Simulation summary

Compound, Symmetry, System, Theory, Calculated Eg [eV]
BaPtCuZn, R3m, -, HSE06, 0.0
Br₃H₂IIn₂, "P3m1, #156", -, HSE06+D3(BJ), 0.0
C₂Ge₃Si₆Sn, "Fmm2, #42", -, HSE06, 0.7
CGeSi₃Sn₅, "Cm, #8", -4.5% biaxial strain parallel to (001), rVV10, 0.0
Cu2HgSnSe2Te2, Fmm2, -1% uniaxial strain along [010], r2SCAN+SOC, 0.0
Cu₄GeS₆Si, "Cm, #8", -, PBEsol, 0.0
BGa₃N₂P₂, "P-4m2, #115", -, HSE06, 1.1
AgAl3As2Te2, P-4m2, -, DSH, 1.8